crystal  symmetry  system  functional  energy of formation [eV/atom]
SbAsSe₄  C2, monoclinic  -  r2SCAN+rVV10  -0.17
VMo₂Cr  P4/nmm, tetragonal  -  r2SCAN  -0.08
CaZr₅C₃  P2/c, monoclinic  -  r2SCAN  -0.68
MnFeGe₂  Pmn2₁, orthorhombic  -  r2SCAN  -0.01
SbAsTe₃  C2/m, monoclinic  -  r2SCAN+rVV10  -0.05
Lu2MgTaO5N  P21  -  r2SCANh  -3.16
MnIrGa  P63/mmc  -  r2SCAN  -0.45
Hf₃BN₅  Pnma, orthorhombic  -  r2SCAN+rVV10  -1.78
Y₂GaP₃  Pnma, orthorhombic  -  r2SCAN+rVV10  -1.22
FeGaRh₂O₆  P6̄m2, hexagonal  -  r2SCAN+U  -1.43
SrCaAu2As2  P-3m1  -  r2SCAN  -1.03
BaBiSbSe2  Pm  -  r2SCAN  -1.08
fluorite-type AuGa₂  -  -  r2SCAN  -0.22
SrGaO  P6₃/mmc, hexagonal  -  r2SCAN  -1.73
Fe₂P₃O₁₀Cl  Pc, monoclinic  -  r2SCAN  -2.06
SrCuZnF₇  P2₁/m, monoclinic  -  r2SCAN  -2.73
Ni₂MoS₅  P2/m, monoclinic  -  r2SCAN+rVV10  -0.60
Th3P4-type titanium(IV) nitride  -  -  r2SCAN  -1.48
CrB-type tantalum monoboride  -  nonmagnetic calculation  r2SCAN  -0.88
PtTiO₄  P2₁/c, monoclinic  nonmagnetic calculation  r2SCAN  -1.96
Ge₂S₃F₂  C222₁, orthorhombic  -  r2SCAN+rVV10  -1.17
Li₂Ni₅MnO₈  P4₁22, tetragonal  -  r2SCAN+U  -1.56
PdSi₆  C2/m, monoclinic  -  r2SCAN  -0.09
SmBiMoO5  P4/m  -  r2SCAN+rVV10  -2.34